Simulation summary

[G₀W₀@r2SCAN] ClLiO3 (#148): calculated band gap by G0W0 = 8.57 eV
[G₀W₀@r2SCAN] CdCl4Na2 (#55): calculated band gap by G0W0 = 6.53 eV
[G₀W₀@r2SCAN] MgZnSnSe4 (I-4): calculated band gap by G0W0 = 2.35 eV
[G₀W₀@r2SCAN] F2O6PbS2 (#147): calculated band gap by G0W0 = 7.31 eV
[G₀W₀@r2SCAN] NO4Y (#54): calculated band gap by G0W0 = 5.78 eV
[G₀W₀@r2SCAN] MgInIO6 (P42nm): calculated band gap by G0W0 = 3.62 eV
[G₀W₀@r2SCAN] Y2O2(SeO3) (P21/m): calculated band gap by G0W0 = 6.34 eV
[G₀W₀@r2SCAN] 1T-S2Sn: calculated band gap by G0W0 = 2.59 eV; vs experimental value: band gap 2.22 eV (hexagonal, 300 K)
[G₀W₀@r2SCAN] tetragonal scheelite BiO4V: calculated band gap by G0W0 = 3.45 eV
[G₀W₀@r2SCAN] I4MgSn (#12): calculated band gap by G0W0 = 3.37 eV
[G₀W₀@r2SCAN] InSnF3 (R-3), against: Si: calculated band gap by G0W0 = 4.50 eV
[G₀W₀@r2SCAN] ClOY (#166): calculated band gap by G0W0 = 6.74 eV
[G₀W₀@r2SCAN] PbBiReO7 (R-3): calculated band gap by G0W0 = 2.92 eV
[G₀W₀@r2SCAN] C7GeSi6 (#36): calculated band gap by G0W0 = 3.33 eV
[G₀W₀@r2SCAN] In2O6Te (#150): calculated band gap by G0W0 = 3.70 eV
[G₀W₀@r2SCAN] AsF9Pb (#2): calculated band gap by G0W0 = 4.73 eV